Simulation summary

MnMoO6Te, neutral missing O atom (site 3 of 3) in a sheet, 36-atom cell | DFT (r2SCAN) (remark: doubtful) | VBM depth below vacuum 5.9 eV
Al2CuO4 spinel | SOGGA | electronic DOS in a window of about ±0.4 eV centered on the Fermi energy 0.484 states/eV per atom | near-EF spin polarization -69.72 % | largest local spin magnetic moment μ_spin 0.638 Bohr magnetons
(10-10)-oriented rhombohedral CdCl6Rb2Sn surface (space group R-3), 6.6 Å film | rVV10 | conduction band minimum below the vacuum level 3.4 eV
orthorhombic CuO3Sr2 (space group Immm), substitutional Mg on the Cu site, 1 in 5 | DFT-PBEsol | substitutional energy -2.5 eV
(11-20)-oriented trigonal O6Ru2Sr surface (space group P-31m), 5.2 Å film | DFT-PBEsol | γ_surf 0.7 J/m2
Ti3Al (space group I4/mmm) | HSE12s | electronic DOS in a window of about ±0.2 eV centered on the Fermi energy 0.629 states/eV per atom | mean Fermi velocity ⟨vF⟩ 3.302 10⁵ m/s
(10-10)-oriented hexagonal Al3Hf2Ti surface (space group P63/mmc), 13.9 Å film | HLE17 | electronic DOS in a window of about ±0.2 eV centered on the Fermi energy 1.057 states/eV per atom
tetragonal CdPt10SbSi2 (space group I4/mmm) | DFT (r2SCAN) | density ρ 16.69 g/cm^3 | mean distance to the closest neighbouring atom 2.548 angstrom | unit cell dimension a 5.598 angstrom | cell length c 14.23 angstrom | average distance from Cd to its 12 nearest neighbors 2.866 angstrom | average distance from Sb to its 12 nearest neighbors 2.864 angstrom